Calculated properties

Within DFT-PBEsol, rhombohedral InCuSi2O6 (space group R3) is found to have a formation energy from the elements of -2.1 eV/atom.
Within DFT-r2SCAN, In4Al2NAs5 (space group P3m1) (-3% biaxial strain in the (0001) plane) is found to have a strain energy of 20.29 meV/atom and an average in-plane stress (tensile positive) of -4.603 GPa.
Within rVV10, hexagonal krypton (space group P6_3/mmc) is found to have a calculated bandgap energy of 6.8 eV. In experiments on Kr (solid, Fm-3m), the band gap is 11.7 eV.
Within DFT-r2SCAN, orthorhombic Ti3SnPb2O9 (space group Cmmm) is found to have an atomic volume of 12 Å3/atom.
orthorhombic In3PtLaMg (space group Pmma) (-4.5% biaxial strain parallel to (001)) was studied in DFT-r2SCAN, where its density of electronic states g(E) within roughly 0.4 eV on either side of the Fermi level equals 0.316 states/eV per atom, its strain energy equals 51.00 meV/atom and its average in-plane stress (tensile positive) equals -7.848 GPa.
Within LAK, rhombohedral LuSiO (space group R-3m) is found to have a directionally averaged hole effective mass (harmonic mean) of 0.661 m_e.
tetragonal In3Sb2As (space group I-4m2) was studied in DFT-r2SCAN, where its lowest Γ-point phonon frequency excluding acoustic modes (imaginary reported as negative) equals 40.22 1/cm.
Within GW (G0W0 from HSE06), bcc SF6 (space group Im-3m) (at 6 GPa) is found to have a calculated bandgap energy of 13.4 eV.
Within PET-OMat-S (machine-learned potential), cubic Ga8IrCu3 (space group Pm-3m) is found to have a G_VRH of 18.01 GPa, a Hill Young's modulus E_H of 50.22 GPa, an elastic tensor component C11 of 96.85 GPa, an elastic tensor component C12 of 69.91 GPa, an elastic tensor component C44 of 21.89 GPa and a ν (Hill average) of 0.394.
Within PET-OMat-S (machine-learned potential), monoclinic Pt3Pd5V4 (space group C2) (+4.5% biaxial strain parallel to (001)) is found to have an atomic volume of 15 Å3/atom.
Within SCAN, Zr3Pd3Al2Ga (space group Amm2) (Amm2 order with 50% unlike pairs) is found to have a density of electronic states g(E) within roughly 0.4 eV on either side of the Fermi level of 0.435 states/eV per atom.
Within WC, trigonal Bi2Mn2Ca (space group P-3m1) (remark: not the ground state) is found to have an atomic volume of 27 Å3/atom.
Within DFT-r2SCAN, monoclinic TiAlLaO5 (space group C2/c) (+1.5% biaxial strain parallel to (001)) is found to have a m_e* of 3.16 m_e.
Within DFT-HSE06, trigonal Zr2Al2BaO8 (space group P-3) (remark: doubtful: it includes the strain energy of another functional's geometry) is found to have a formation energy from the elements of -3.3 eV/atom.
hexagonal GaCoMoC (space group P-6m2) was studied in DFT-PBEsol, where its K_0 equals 210 GPa.
orthorhombic Ni5Pt6Co (space group Immm) was studied in DFT-PBEsol, where its density of electronic states g(E) within roughly 0.4 eV on either side of the Fermi level equals 1.366 states/eV per atom, its spin polarization near the Fermi level equals -41.84 % and its highest spin moment of any atom equals 2.042 Bohr magnetons.